{"formula": "monoclinic In₈Sb₂AsP₃", "sg": "Pm", "xc": "HSE06", "average volume per atom [Å^3/atom]": 24.4}